DFT results

compound  space group  theory  formation energy from the elements [eV/atom]
magnesium tin oxide MgSn₂O₃  Pnma  r2SCAN  -1.83